DFT results

compound, system, method, remark, result
a-InGaZnO4 at a low density of 5.53 g/cm³, "Zn atom (with a share of the trapped electrons; neighbours O at 1.96 and 2.01 Å; nearest metal Ga at 2.51 Å; 1.53 Å from the defect) at an O vacancy (charge 0; the missing O was bonded to 1 In, 2 Ga and 1 Zn; nearest metals Zn at 1.5 Å, Ga at 1.7 Å, Ga at 2.3 Å, In at 2.4 Å and Ga at 3.7 Å)", r²SCAN ΔSCF, not checked against measurements; a learned potential made the glass, Zn 2p core-level shift (CLS) from the mean Zn binding energy in the pristine film 0.21 eV
pyrrole adsorbed on amorphous SiO2 with 2.1 OSiMe3 and 2.1 OH per nm², molecularly adsorbed at 0.69 per nm², HSE06-D3//r²SCAN+rVV10, "not checked against measurements; distant slab atoms move, so it may depend on the cell's size; one small patch, and a learned potential made the glass; the surface is metastable, as it has a lower form", E_ads (negative for stable adsorption) -0.61 eV